Computed values

r2SCAN predicts that Sn4SSeTe2 (Pm) (+1.6% biaxial strain in the (001) plane, other dimensions held) has an energy relative to the unstrained cell of 2.722 meV/atom and a mean in-plane stress, positive in tension of 0.875 GPa.

Stillinger-Weber (force field) gives Cd5S3Se2 (R3m) (+1.5% uniaxial strain along [0001]) an energy relative to the unstrained cell of 1.834 meV/atom and a uniaxial stress, positive in tension of 1.507 GPa.

PET-OMAD-S (machine-learned potential) predicts that γ-TiCu (P4/nmm) (-1% uniaxial strain along [001]) has an energy relative to the unstrained cell of 0.587 meV/atom and a uniaxial stress, positive in tension of -1.392 GPa.

PET-OMat-S (machine-learned potential) gives WMoN2 (P-3m1) (+3.6% [0001]/[11-20] shear strain) an energy relative to the unstrained cell of 11.70 meV/atom and a shear stress of 10.09 GPa.

PET-OMAD-S (machine-learned potential) predicts that AlB2-type YB2 (P6/mmm) (-1.5% uniaxial strain along [1-100]) has an energy relative to the unstrained cell of 2.740 meV/atom and a uniaxial stress, positive in tension of -4.922 GPa.

PBEsol gives CoAgAl2 (P4/mmm) (-2% biaxial strain in the (001) plane) (remark: doubtful) an energy relative to the unstrained cell of 4.156 meV/atom.

r2SCAN gives Ba3ZrTi2O9 (Pmm2) (under biaxial strain of +2.4% in the (001) plane) an energy relative to the unstrained cell of 14.59 meV/atom and a mean in-plane stress, positive in tension of 7.138 GPa.

PET-OMat-S+D3(BJ) (machine-learned potential) predicts that ScGa3O6 (Cm) (+3% equibiaxial strain in (001), other strain components zero) has an energy relative to the unstrained cell of 21.75 meV/atom and a mean in-plane stress, positive in tension of 9.632 GPa.

SevenNet-0 (machine-learned potential) predicts that LiNiP2O7 (C2) (under biaxial strain of -0.8% in the (100) plane) has an energy relative to the unstrained cell of 0.549 meV/atom and a mean in-plane stress, positive in tension of -0.962 GPa.

LDA gives Tl3VSe4 (I-43m) (under biaxial strain of -4.5% in the (001) plane) an energy relative to the unstrained cell of 24.59 meV/atom and a mean in-plane stress, positive in tension of -3.424 GPa.

PET-OMAD-S (machine-learned potential) predicts that GaAlAsSb (R3m) (under biaxial strain of +0.8% in the (0001) plane) has an energy relative to the unstrained cell of 1.138 meV/atom and a mean in-plane stress, positive in tension of 0.887 GPa.

PBEsol predicts that Mn4HgPb (P-6m2) (+2.4% equibiaxial strain in (10-10), other strain components zero) (remark: doubtful) has an energy relative to the unstrained cell of 10.12 meV/atom.